Calculated properties

| crystal | symmetry | case | functional | remark | ΔE$_f$ [eV] |
|---|---|---|---|---|---|
| Ni$_3$Ge | P6$_3$/mmc | point defect V$_\text{Ni}^{0}$, 24-atom cell, Ni-rich | HSE06 | doubtful: it includes the strain energy of another functional's geometry | 0.89 |
| MnAu7 | I4/mmm | neutral Au vacancy (site 2 of 3), 32-atom cell, Au-rich | HSE06 | doubtful: it includes the strain energy of another functional's geometry | 0.48 |
| LiSrCrF$_6$ | P312 | point defect V$_\text{F}^{0}$, 27-atom cell, from the pure elements | PBEsol | - | 5.12 |
| ordered InGaS$_{0.5}$Te$_{2.5}$ | Cm | point defect S$_\text{Te}^{0}$ (next to 1 Ga and 2 In), 30-atom cell, from the pure elements | HSE06 | doubtful: it includes the strain energy of another functional's geometry | -0.40 |
| MnBiS$_2$Br | C2/m | point defect V$_\text{S}^{0}$ (4-fold site), 30-atom cell, from the pure elements | PBEsol | not the ground state | 2.10 |
| tin monosulfide | P2$_1$/m | point defect O$_\text{i}^{0}$, 32-atom cell, Sn-rich | r2SCAN | doubtful: it includes the strain energy of another functional's geometry | -0.58 |
| CdSnZn$_2$O$_4$ | Pm | point defect V$_\text{Zn}^{0}$ (site 1 of 2), 32-atom cell, from the pure elements | rVV10 | doubtful: a label or description may not fit the structure that was computed | 3.72 |
| IrCo$_2$Ni | I-4m2 | point defect V$_\text{Ni}^{0}$, 32-atom cell, from the pure elements | r2SCAN | - | 1.78 |
| TiRuNiAl | F-43m | point defect Ti$_\text{Ni}^{0}$, 32-atom cell, from the pure elements | r2SCAN | - | 0.75 |
| ordered In$_{0.5}$Ga$_{0.5}$P$_{0.25}$As$_{0.75}$ | P3m1 | point defect Ga$_\text{P}^{0}$, 32-atom cell, from the pure elements | PBEsol | doubtful | 1.56 |
| ordered Hf$_{0.5}$Zr$_{0.5}$Ni$_2$ | F-43m | point defect Hf$_\text{Ni}^{0}$, 24-atom cell, from the pure elements | PBEsol | - | 1.03 |
| Mo$_3$Ru | Pm-3n | point defect V$_\text{Mo}^{0}$, 32-atom cell, Ru-rich | TM | doubtful: it includes the strain energy of another functional's geometry | 2.90 |
| NaMnBi | P4/nmm | neutral H interstitial, 24-atom cell, from the pure elements | LDA | doubtful: it includes the strain energy of another functional's geometry | 0.07 |
| ordered Mg$_{0.75}$Zn$_{0.25}$Ga | P-1 | point defect Ga$_\text{Zn}^{0}$, 32-atom cell, from the pure elements | r2SCAN | - | -0.11 |
| SrScSb | P4/nmm | point defect V$_\text{Sr}^{0}$, 24-atom cell, from the pure elements | optB88-vdW | doubtful: it includes the strain energy of another functional's geometry | 1.57 |
| Ga$_7$P$_6$As | Cm | point defect V$_\text{P}^{0}$ (site 6 of 6), 28-atom cell, from the pure elements | HSE06 | doubtful: it includes the strain energy of another functional's geometry | 3.76 |
| HfPt$_4$Se$_{10}$ | P-3m1 | point defect V$_\text{Se}^{0}$ (site 3 of 5), 45-atom cell, from the pure elements | rev-vdW-DF2 | doubtful: it includes the strain energy of another functional's geometry | 1.84 |
| NaCrSe2 | P-3m1 | neutral Na vacancy, 36-atom cell, from the pure elements | PBEsol | - | 1.91 |
| CrVO4-type aluminum phosphate | - | point defect V$_\text{P}^{0}$, 48-atom cell, from the pure elements | r2SCAN+D4 | - | 15.37 |
| Y6AlTe2 | P-62m | neutral Y interstitial, 27-atom cell, from the pure elements | vdW-DF3-opt1 | doubtful: it includes the strain energy of another functional's geometry | 1.68 |
| AlBN$_2$ | P-4m2 | point defect V$_\text{N}^{0}$ (next to 4 B), 32-atom cell, from the pure elements | HSE06 | doubtful: it includes the strain energy of another functional's geometry | 6.70 |
| Ca$_4$MgSe$_5$ | R-3m | point defect O$_\text{i}^{0}$, 30-atom cell, from the pure elements | BEEF-vdW | doubtful: it includes the strain energy of another functional's geometry | -1.22 |
| CsCuSe | Cmcm | point defect V$_\text{Se}^{0}$, 36-atom cell, from the pure elements | r2SCAN+D4 | doubtful: it includes the strain energy of another functional's geometry | 3.70 |
| TiMo3Se4Te4 | P3m1 | neutral Mo vacancy (site 2 of 3), 36-atom cell, from the pure elements | SOGGA | doubtful: it includes the strain energy of another functional's geometry | 4.08 |